harmonic transition-state theory on optB88-vdW//rev-vdW-DF2 predicts that decomposition of adsorbed CNC(CH3)NCO to adsorbed CH3C(N)NC and adsorbed CO on the Ir(111) surface (remark: the same calculation in rev-vdW-DF2 missed its lab check on barriers) has a log10 k_f(200 °C) in s⁻¹ of 7.6, a log10 k_f(300 °C) in s⁻¹ of 8.8, a log10 k_f(400 °C) in s⁻¹ of 9.6 and a log10 of the reverse rate coefficient in s⁻¹ per surface site at 300 °C, for unit coverages of the reacting species of 4.5.
harmonic transition-state theory on optB88-vdW//rev-vdW-DF2 predicts that the surface reaction IrF₆_ads → IrF₅_ads + F_ads on IrAl(110), Al/Ir termination (remark: the same calculation in rev-vdW-DF2 missed its lab check on barriers; the surface itself rearranges; it probably has a faster way to split) has a log10 k_f(200 °C) in s⁻¹ of 12.5, a log10 k_f(300 °C) in s⁻¹ of 12.5, a log10 k_f(400 °C) in s⁻¹ of 12.6, a log10 of the reverse rate coefficient in s⁻¹ per surface site at 300 °C, for unit coverages of the reacting species of -6.3 and a log10 of the reaction probability per incident gas molecule at 300 °C of 0.0.
harmonic transition-state theory on RPBE//rev-vdW-DF2 predicts that the elementary step AlH₂Cl* + * → AlHCl* + H* on Al₃Ta(110) with Al termination has a log10 k_f(200 °C) in s⁻¹ of 6.6, a log10 k_f(300 °C) in s⁻¹ of 7.9, a log10 k_f(400 °C) in s⁻¹ of 8.8 and a log10 of the reaction probability per incident gas molecule at 300 °C of 0.0.
harmonic transition-state theory on RPBE//rev-vdW-DF2 predicts that the reaction CO* → C* + O* on Ru(0001) precovered with 11.8 O per nm² (1.02 nm² cell) has a log10 k_f(200 °C) in s⁻¹ of -33.1, a log10 k_f(300 °C) in s⁻¹ of -25.3, a log10 k_f(400 °C) in s⁻¹ of -19.8, a log10 of the reverse rate coefficient in s⁻¹ per surface site at 300 °C, for unit coverages of the reacting species of -2.5 and a log10 γ (reaction probability per gas-phase collision with the surface, no blocking by the layer, 300 °C) of -31.1.
harmonic transition-state theory on optB88-vdW//rev-vdW-DF2 predicts that the elementary step CH₃NCH₂* + * → CH₃NCH* + H* on TaSi₂(101̄2) with Si termination (remark: the same calculation in rev-vdW-DF2 missed its lab check on barriers) has a log10 k_f(200 °C) in s⁻¹ of 5.1, a log10 k_f(300 °C) in s⁻¹ of 6.5, a log10 k_f(400 °C) in s⁻¹ of 7.5, a log10 of the reverse rate coefficient in s⁻¹ per surface site at 300 °C, for unit coverages of the reacting species of 6.4 and a log10 of the reaction probability per incident gas molecule at 300 °C of 0.0.
harmonic transition-state theory on optB88-vdW//rev-vdW-DF2 gives Ti(NH₃)F₂(ad) → Ti(NH₂)(HF)F(ad) on TiN(100) (N/Ti-terminated) (remark: the same calculation in rev-vdW-DF2 missed its lab check on barriers; probably too high; only an estimate, as no saddle converged) a log10 k_f(200 °C) in s⁻¹ of -9.3, a log10 k_f(300 °C) in s⁻¹ of -5.3, a log10 k_f(400 °C) in s⁻¹ of -2.4 and a log10(k_−1/s⁻¹), reverse step, T = 300 °C of 7.0.
harmonic transition-state theory on RPBE//rev-vdW-DF2 predicts that scission of SiF₂CH₃* into SiFCH₃* and F* on the (011) face of PtSi terminated by Si (axes b < a < c) has a log10 k_f(200 °C) in s⁻¹ of 3.0, a log10 k_f(300 °C) in s⁻¹ of 4.6, a log10 k_f(400 °C) in s⁻¹ of 5.8 and a log10 of the reverse rate coefficient in s⁻¹ per surface site at 300 °C, for unit coverages of the reacting species of 3.6.
harmonic transition-state theory on RPBE//rev-vdW-DF2 gives the reaction Mo(CH2CHCH2)Cp(CO)2* → Mo(CH2CHCH2)Cp(CO)* + CO* on Mo(110) precovered with 11.4 H per nm² (slab area 1.75 × 10⁻¹⁴ cm² per cell) (remark: an adsorbed state may be short-lived; no saddle, as the path falls straight to the products; may be too fast, as any rise to the separated fragments isn't counted) a log10 k_f(200 °C) in s⁻¹ of 13.0, a log10 k_f(300 °C) in s⁻¹ of 13.1 and a log10 k_f(400 °C) in s⁻¹ of 13.1.
harmonic transition-state theory on optB88-vdW//rev-vdW-DF2 gives the reaction Ti(CH3)(Cp)* → Ti(Cp)* + CH3* on Si-terminated C49-TiSi2(021) (axes a < c < b) (remark: the same calculation in rev-vdW-DF2 missed its lab check on barriers) a log10 k_f(200 °C) in s⁻¹ of 9.5, a log10 k_f(300 °C) in s⁻¹ of 10.1, a log10 k_f(400 °C) in s⁻¹ of 10.5 and a log10 of the reverse rate coefficient in s⁻¹ per surface site at 300 °C, for unit coverages of the reacting species of -1.0.
harmonic transition-state theory on RPBE//rev-vdW-DF2 predicts that the elementary step CH₃C(C)CH* + * → CH₃CC* + CH* on Al-terminated RuAl(100) has a log10 k_f(200 °C) in s⁻¹ of -4.7, a log10 k_f(300 °C) in s⁻¹ of -1.5, a log10 k_f(400 °C) in s⁻¹ of 0.8 and a log10 of the reverse rate coefficient in s⁻¹ per surface site at 300 °C, for unit coverages of the reacting species of 5.0.
harmonic transition-state theory on optB88-vdW//rev-vdW-DF2 predicts that the reaction Al(C2H5)Br* → Al(C2H5)* + Br* on Al-terminated Al3Ti(110) (remark: the same calculation in rev-vdW-DF2 missed its lab check on barriers) has a log10 k_f(200 °C) in s⁻¹ of 10.8, a log10 k_f(300 °C) in s⁻¹ of 11.1, a log10 k_f(400 °C) in s⁻¹ of 11.3 and a log10 of the reverse rate coefficient in s⁻¹ per surface site at 300 °C, for unit coverages of the reacting species of 12.6.
harmonic transition-state theory on optB88-vdW//rev-vdW-DF2 predicts that the reaction Co(tmeda)(C2H5)Cl* → Co(tmeda)(C2H4)Cl* + H* on Al/Co-terminated CoAl(110) (tmeda: tetramethylethylenediamine) (remark: the same calculation in rev-vdW-DF2 missed its lab check on barriers; the program warned about an electronic state) has a log10 k_f(200 °C) in s⁻¹ of 10.5, a log10 k_f(300 °C) in s⁻¹ of 10.9 and a log10 k_f(400 °C) in s⁻¹ of 11.3.
harmonic transition-state theory on rev-vdW-DF2 gives *Si₂H₆ + *I → *SiH₃SiH₂ + *HI on MoSi₂(101̄1) (hexagonal, Si-terminated) (remark: this method missed its lab check on barriers; the surface itself rearranges) a log10 of the forward reaction rate per site in s⁻¹ at unit coverages and 200 °C of -3.1, a log10 of the forward reaction rate per site in s⁻¹ at unit coverages and 300 °C of -0.5 and a log10 of the forward reaction rate per site in s⁻¹ at unit coverages and 400 °C of 1.4.
harmonic transition-state theory on RPBE//rev-vdW-DF2 predicts that the reaction CH₂C(CH₂)CCH* → CH₂C(CH)CCH* + H* on Ru/Si-terminated CsCl-type RuSi(110) has a log10 k_f(200 °C) in s⁻¹ of 7.4, a log10 k_f(300 °C) in s⁻¹ of 8.5, a log10 k_f(400 °C) in s⁻¹ of 9.3 and a log10 of the reverse rate coefficient in s⁻¹ per surface site at 300 °C, for unit coverages of the reacting species of 11.6.
harmonic transition-state theory on optB88-vdW//rev-vdW-DF2 gives Al(Me-amd)Cl₂* → AlCl₂* + Me-amd* on Al/Sc-terminated Al₃Sc(111) (Me-amd: N,N'-dimethylacetamidinate) (remark: the same calculation in rev-vdW-DF2 missed its lab check on barriers; a pose with a barely broken bond is lower) a log10 k_f(200 °C) in s⁻¹ of 8.4, a log10 k_f(300 °C) in s⁻¹ of 9.0 and a log10 k_f(400 °C) in s⁻¹ of 9.5.
harmonic transition-state theory on optB88-vdW//rev-vdW-DF2 predicts that the reaction SiH* → H* + Si* on Rh(111) precovered with 7.0 SiCl per nm² (1.01 nm² cell) (remark: the same calculation in rev-vdW-DF2 missed its lab check on clean surfaces' barriers; the barrier may be too high, as the path starts above the reactants' lowest state; the layer rearranges into a higher form than its reference, and a lower one may exist) has a log10 k_f(200 °C) in s⁻¹ of 3.3, a log10 k_f(300 °C) in s⁻¹ of 5.1, a log10 k_f(400 °C) in s⁻¹ of 6.3 and a log10 of the reverse rate coefficient in s⁻¹ per surface site at 300 °C, for unit coverages of the reacting species of 5.8.